First-principles data

Calculations on an ordered monolayer of the carboxylic acid C5H10O2 (R-COOH → RCOO* + H*, R = butyl, H* on a surface anion) on bare anatase TiO2(101) slab (1-molecule cell, 2.58 molecules/nm²) with r2SCAN+rVV10 on rev-vdW-DF2 geometries (remark: this kind of calculation missed its lab check; such changes were mostly too negative) yield a work function shift ΔΦ on coating (vacuum-level step, excluding band bending) of -1.30 eV.

Calculations on an ordered monolayer of the phosphonic acid C4H11O3P (R-PO(OH)2 → RPO3H* + H*, R = butyl, H* on a surface anion) on bare (0001) surface of α-Al2O3 (1-molecule cell, 2.56 molecules/nm²) with rev-vdW-DF2 (remark: this kind of calculation missed its lab check; such changes were mostly too negative; protons moved, so the layer isn't quite the equation's product; includes a rearrangement of the surface) yield a work function shift ΔΦ on coating (vacuum-level step, excluding band bending) of -0.46 eV.

With r2SCAN+rVV10 on rev-vdW-DF2 geometries, we obtain for an ordered monolayer of the sulfonic acid C12H26O3S (R-SO3H → RSO3* + ½ H2, R = dodecyl) on bare Mo(110) substrate (2-molecule cell, 4.09 molecules/nm²) (remark: this kind of calculation missed its lab check; such changes were mostly too negative) a change in work function after coating (Δφ) of -2.98 eV.

Calculations on an ordered monolayer of the phosphonic acid C12H27O3P (R-PO(OH)2 → RPO3* + H2, R = dodecyl) on bare Cu(100) substrate (2-molecule cell, 4.51 molecules/nm²) with rev-vdW-DF2 (remark: this kind of calculation missed its lab check; such changes were mostly too negative) yield a change in work function after coating (Δφ) of -0.03 eV.

Calculations on an ordered monolayer of the carboxylic acid C19H38O2 (R-COOH → RCOO* + H*, R = octadecyl, H* on a surface anion) on unmodified HfO2(-111) in the monoclinic phase (2-molecule cell, 4.58 molecules/nm²) with rev-vdW-DF2 (remark: this kind of calculation missed its lab check; such changes were mostly too negative) yield a work function shift ΔΦ on coating (vacuum-level step, excluding band bending) of -1.52 eV.

Calculations on an ordered monolayer of the phosphonic acid C12H11O3P (R-PO(OH)2 → RPO3H* + ½ H2, R = biphenyl-4-yl) on bare TiN(100) (4.48 molecules per nm², 2 per cell) with BEEF-vdW on rev-vdW-DF2 geometries (remark: this kind of calculation missed its lab check; such changes were mostly too negative) yield a change in work function after coating (Δφ) of 0.13 eV.

Calculations on an ordered monolayer of the sulfonic acid C4H10O3S (R-SO3H → RSO3* + ½ H2, R = butyl) on bare Ru(0001) (3.17 molecules per nm², 1 per cell) with r2SCAN+rVV10 on rev-vdW-DF2 geometries (remark: this kind of calculation missed its lab check; such changes were mostly too negative) yield a change in work function after coating (Δφ) of -2.40 eV.

With r2SCAN+rVV10 on rev-vdW-DF2 geometries, we obtain for an ordered monolayer of the alkene C8H8 (Si-H* + R-CH=CH2 → Si-CH2CH2R*, R = phenyl) on Si(111), with one H on each top Si atom (3.13 molecules per nm², 2 per cell) (remark: this kind of calculation missed its lab check; such changes were mostly too negative) a work function shift ΔΦ on coating (vacuum-level step, excluding band bending) of -0.41 eV.

With optB88-vdW on rev-vdW-DF2 geometries, we obtain for an ordered monolayer of the silanetriol C11H26O4Si (O-H* + R-Si(OH)3 → O-Si(OH)2R* + H2O, R = 11-hydroxyundecyl) on α-quartz SiO2(0001) with a surface concentration of geminal silanols of 9.7 × 10¹⁴ cm⁻² (1-molecule cell, 4.87 molecules/nm²) (remark: this kind of calculation missed its lab check; such changes were mostly too negative; the silanes aren't cross-linked; includes a rearrangement of the surface) a work function shift ΔΦ on coating (vacuum-level step, excluding band bending) of -0.91 eV.

Calculations on an ordered monolayer of the alcohol C12H26O (R-OH → RO* + ½ H2, R = dodecyl) on bare W(110) substrate (1-molecule cell, 4.72 molecules/nm²) with BEEF-vdW on rev-vdW-DF2 geometries (remark: this kind of calculation missed its lab check; such changes were mostly too negative) yield a change in work function after coating (Δφ) of -2.32 eV.

Calculations on an ordered monolayer of the carboxylic acid C19H38O2 (R-COOH → RCOO* + ½ H2, R = octadecyl) on bare Ag(111) (4.63 molecules per nm², 1 per cell) with rev-vdW-DF2 (remark: this kind of calculation missed its lab check; such changes were mostly too negative) yield a change in work function after coating (Δφ) of -0.50 eV.

Calculations on an ordered monolayer of the alcohol C10H5F17O (R-OH → RO* + H*, R = 1H,1H,2H,2H-perfluorodecyl, H* on a surface anion) on bare (111)-oriented Cu2O surface (1-molecule cell, 3.23 molecules/nm²) with r2SCAN+rVV10 on rev-vdW-DF2 geometries (remark: this kind of calculation missed its lab check; such changes were mostly too negative; a non-stoichiometric surface may be more stable; protons moved, so the layer isn't quite the equation's product; includes a rearrangement of the surface) yield a work function shift ΔΦ on coating (vacuum-level step, excluding band bending) of -0.54 eV.